First-principles data

Task: estimate the HSE03 result for the (110) surface of TiRhCu (I4mm) (11.1 Å film).
Answer: computed bandgap 0.00 eV

Q: What does HISS+SOC give for the (010) face of CaLa$_{2}$HfO$_{6}$ (P2$_{1}$/c) (slab thickness = 6.0 Å)?
A: The computed bandgap is 4.87 eV.